Calculated properties

Zn2GeS4 (I-42m) was studied in a calculation of effective masses (r2SCAN on HSE06's structure, without spin-orbit coupling), where its minimum directional electron effective mass equals 0.29 m0, its maximum directional electron effective mass equals 0.38 m0, its electron effective mass for density of states calculations equals 0.31 m0, its energy separation to the next conduction band at the CBM equals 0.85 eV, its minimum interband spacing to the next-higher band over near-edge electron states equals 0.79 eV and its energy separation between the CBM and the opposite-spin conduction band edge equals 0.00 eV.